Calculated properties

Calculations on a Ga atom (bonded to 5 O; 3.71 Å from the defect) at an O vacancy holding one H (charge -1; as H on metal; the missing O was bonded to 3 In and 1 Zn; nearest metals Zn at 1.6 Å, In at 2.0 Å, In at 2.3 Å, In at 2.5 Å and Ga at 3.6 Å) in amorphous InGaZnO4 (a-InGaZnO4) with r²SCAN (remark: such values missed their lab check; a learned potential made the glass; metals trap two of the electrons, and in HSE06 such forms are almost never as stable as charge +1) yield a ⁷¹Ga C_Q of -12.0 MHz and an asymmetry parameter η of the electric field gradient tensor of 0.74.